PBEsol predicts that monoclinic manganese(III) oxide hydroxide [Cm] has a maximum local magnetic moment of 3.02 μ_B, a saturation magnetisation μ_0M_s of 0.00 T and an E(lowest non-FM order) − E(FM) of -119 meV per magnetic atom. r2SCAN+D4 predicts that monoclinic HgO2Pt [P21/c] has a volume of 14.8 Å3/atom. r2SCAN+rVV10 predicts that hexagonal IrPb3Rb [P63/mmc] has a formation energy of -0.05 eV per atom. PBE gives cubic AlNi2Zn [Fm-3m] a calculated density of 7.20 g/cm3, a crystal binding energy relative to isolated atoms of 3.96 eV per atom and a D(E_F) of 0.53 per eV per atom. r2SCAN gives tetragonal Mg4PbTl [P4/mmm] a volume of 26.2 Å3/atom. HSE06 predicts that monoclinic ClO2STl [P21] has a computed VBM–CBM gap of 3.76 eV. r2SCAN+U gives rhombohedral sodium trifluoromanganate [R3m] a net magnetization after relaxing the spin orientations of 0.00 T and a m_net per magnetic atom (spins free to rotate) of 0.00 μ_B. r2SCAN gives hexagonal BaO3Po [P63mc] a net spin moment of 0.00 μB/atom. r2SCAN predicts that a (100)-oriented L10 IrV surface [P4/mmm] has a surface energy γ of 2.92 J/m2. r2SCAN gives eta-carbide-type Fe3Mo3N a formation energy of -0.13 eV per atom. PBE gives orthorhombic Ba4MnO5 [Pmmn] a computed VBM–CBM gap of 0.00 eV. PBE gives cubic Be4FeSi [F-43m] a bulk modulus B of 175 GPa.